{"compound": "Bi2CaMg2", "space_group": "P-3m1", "method": "HSE", "cell length a [Å]": 4.754, "unit-cell edge length c [Å]": 7.697, "experimental value": "a = 4.73, c = 7.68 Å (Al2CaSi2 type, X-ray diffraction)"}